DFT results

At the r2SCAN+rVV10 on rescaled r2SCAN geometries level, H trapped at a vacancy of Ta in Ta5N6 (P63/mcm) (the lowest of the inequivalent Ta sites, H next to 1 N) (remark: not checked against measurements; the real crystal is probably full of vacancies, unlike this ideal one; a site further from the vacancy may bind it more) shows a binding energy E_b between the vacancy and the H interstitial (zero-point vibrations omitted, positive if binding is favourable) of 0.09 eV and a H–vacancy binding energy (relative to interstitial H, positive for attraction, with r2SCAN ZPE correction) of 0.14 eV.